First-principles data

compound	symmetry	case	functional	remark	result
NH2 on the Ru(0001) surface covered by one monolayer of H occupying fcc threefold hollows	-	molecular adsorbate, areal density 0.99 nm⁻²	r2SCAN+rVV10	at best metastable, as a reacted form is lower in r2SCAN+rVV10; a bond of the surface opens	distortion energy of the surface on adsorption 1.04 eV; ΔE_def of the adsorbate 0.03 eV; ΔE_int of the deformed adsorbate and slab -3.14 eV; E_ads,nl (nonlocal dispersion part of the adsorption energy) -0.18 eV; change in vibrational zero-point energy (ZPE) due to adsorption 0.21 eV; harmonic wavenumber of the highest-frequency adsorbate mode 3517 cm⁻¹
IGZO	P2/m	W-vacancy pair (W_{In}–V_{Ga}), Ga and Zn ordered in rows, charge +1, spin 1/2, on the In site with 6 O at a mean 2.19 Å, about C1 symmetry, nucleus: Zn with 4 O at 1.95 to 2.00 Å, 1.96 Å from the atom with the most spin	PBEsol on HSE06 geometries	not fully relaxed	zinc-67 nuclear quadrupole coupling constant (NQCC) -6.73 MHz; spin density integrated over the atom's Voronoi cell 0.023 electrons
α-cristobalite SiO2(101) with 4.9 single silanols per nm²	-	O atom (in H3OSi; bonded to H and Si; accepting an H bond from O, donating an H bond to O) of the adsorbed product of the step O-SiH2I* + H2O → O-SiH2(OH)* + HI (earlier: SiH2I2 binds at O-H and loses I as HI), coverage 0.61 per nm²	r2SCAN on r2SCAN+rVV10 geometries	the product may have lower forms	ground-state Bader charge of O -1.48 e; q_Bader(O) with the core hole (hole charge included) -0.88 e; gain in QTAIM electron population of the adsorbate due to the core hole (exaggerates the charge transfer) 0.14
dimerized Si(100)-(2×1) with one terminal Si-H bond per dimer atom	-	etch step (*Si)2(*SiH)SiH + HCl(g) → (*Si)(*SiH)SiHCl + *SiH (HCl breaking the Si-Si back bond; biaxially strained by -2%), in-plane cell area of 1.14 nm²	RPBE//r2SCAN+rVV10	not checked against measurements	reactant adsorption energy (negative if bound) 0.10 eV; energy of the product state with respect to the non-interacting reactants 0.32 eV
Pca2_1 HfO2 (101) slab in vacuum (6 cation layers)	-	polar axis [001], adsorbed species: OH⁻ (positive face) and H⁺ (negative face), 1 each per 36 Å²	r2SCAN+rVV10	not checked against measurements	bulk-normalized polar displacement at the slab center (component along the bulk polarization) 112 %; absolute in-plane polar displacement of the cations with respect to the anions at mid-film 0.222 angstrom; relative cation–anion displacement at the centre of the film (positive for cations shifted towards the positive surface) 0.234 angstrom
CH2 adsorbate on the Al/Co-terminated CoAl(110) facet	-	-	RPBE//rev-vdW-DF2	the same calculation in rev-vdW-DF2 missed its lab check	ΔEf [CH4(g)/H2(g) reference] 1.26 eV
substitutional Y–S vacancy complex, with Y at the Mo site, in freestanding monolayer 2H-MoS2	-	-	HSE06	not checked against measurements	binding energy of the complex (neutral defects, positive means attraction) 0.85 eV
Σ3 (112)[1-10] symmetric tilt grain boundary (coherent twin) in bcc Mo	-	-	r²SCAN	-	smallest distance between two Mo atoms 2.69 angstrom
pseudomorphic Rh overlayer on single-layer WS2	-	2 atomic layers thick	r2SCAN+rVV10	-	E_vac − EF 4.50 eV; min. distance, first deposited layer to substrate sulfur atoms 2.34 angstrom; net Bader charge per atom of the first layer 0.10 e; layer-resolved Hirshfeld spin moment per atom of the top layer, absolute value 1.65 μB; d-band centre of the outermost atomic layer, referenced to the Fermi energy -1.65 eV
pristine W(110)	-	MoCl5 adsorbed on a full inhibitor layer of diethyl disulfide (bound by Et2S2 → 2 C2H5S*; 2.7 per nm²), less one molecule per cell,, supercell area of 1.48 nm²	r2SCAN+rVV10	the inhibitors move aside, over an unknown barrier	minimum Cl(molecule)–W(surface) distance 2.45 angstrom; minimum Mo(molecule)–W(surface) distance 2.72 angstrom; precursor Mo height relative to the top of the undisturbed layer (highest heavy atom) -2.3 angstrom; adsorbate net charge from Bader analysis -1.98 e
a-Ta2O5 with an OH site density of 4.7 sites/nm²	-	inhibitor layer of 3-hexyne (bound by hexyne + H* → C6H11*), 1.27 nm² supercell, coverage of 0.8 molecules/nm²	r2SCAN+rVV10	one patch of a glass that a learned potential made; the slab has a lower form; this layer may not form	van der Waals footprint of the molecules as a fraction of the surface area 0.29; largest opening diameter 7.2 angstrom; mean height of the topmost atoms of the molecules above the surface 1.6 angstrom